r2SCAN meta-GGA gives Lu$_{2}$CdS$_{4}$ thiospinel (ε$_{biax}$ = +1.6% in the (001) plane, all other strains zero) an energy relative to the unstrained cell of 5.150 meV/atom and a mean in-plane stress, positive in tension of 2.346 GPa.
r2SCAN meta-GGA predicts that α-CsSnI3 [Pm-3m] (+1% uniaxial strain along [001]) has an energy relative to the unstrained cell of 0.577 meV/atom and a uniaxial stress, positive in tension of 0.385 GPa.
SevenNet-0 (machine-learned potential) gives Ge6Si5C [P3m1] (-2.4% biaxial strain in the (11-20) plane, other dimensions held) an energy relative to the unstrained cell of 13.17 meV/atom and a mean in-plane stress, positive in tension of -4.569 GPa.
DFT-LDA predicts that ordered Mg$_{0.5}$Zn$_{0.5}$Cl$_{2}$ [P-4m2, tetragonal] (-1% [110] uniaxial strain) has an energy relative to the unstrained cell of 0.069 meV/atom and a uniaxial stress, positive in tension of -0.097 GPa.
SevenNet-l3i5 (machine-learned potential) predicts that FeNi$_{3}$B$_{3}$ [Cc, monoclinic] ((001)-plane biaxial strain: -1.6%) has an energy relative to the unstrained cell of 5.883 meV/atom and a mean in-plane stress, positive in tension of -7.006 GPa.
PET-OMAD-S+D3(BJ) (machine-learned potential) gives Ga2TeSe [P-3m1] (+3.6% biaxial strain in the (0001) plane) an energy relative to the unstrained cell of 19.19 meV/atom and a mean in-plane stress, positive in tension of 3.120 GPa.
PET-OMat-S (machine-learned potential) gives CaSn [Cmcm, orthorhombic] (-2% [001] uniaxial strain) an energy relative to the unstrained cell of 2.183 meV/atom and a uniaxial stress, positive in tension of -1.110 GPa.
MACE-MPA-0 (machine-learned potential) gives V$_{6}$PtPd [Pm-3, cubic] (ε$_{biax}$ = +1.5% in the (001) plane, all other strains zero) an energy relative to the unstrained cell of 7.561 meV/atom and a mean in-plane stress, positive in tension of 5.588 GPa.
revPBE gives ordered Hf$_{0.5}$Ti$_{0.5}$O$_{2}$ [I-4m2, tetragonal] ((001)-plane biaxial strain: -0.8%) an energy relative to the unstrained cell of 1.469 meV/atom and a mean in-plane stress, positive in tension of -2.060 GPa.
GGA-PBEsol predicts that ordered InP$_{0.5}$As$_{0.5}$ [F-43m, cubic] (ε$_{biax}$ = -2.4% in the (001) plane, all other strains zero) has an energy relative to the unstrained cell of 15.10 meV/atom and a mean in-plane stress, positive in tension of -3.685 GPa.
r2SCAN meta-GGA gives MgGeN2 [R3m] (-1.6% biaxial strain in the (0001) plane) an energy relative to the unstrained cell of 7.371 meV/atom and a mean in-plane stress, positive in tension of -6.108 GPa.
GGA-PBEsol gives GeSi$_{2}$ [Cm, monoclinic] (-1% [100] uniaxial strain) an energy relative to the unstrained cell of 0.936 meV/atom and a uniaxial stress, positive in tension of -1.413 GPa.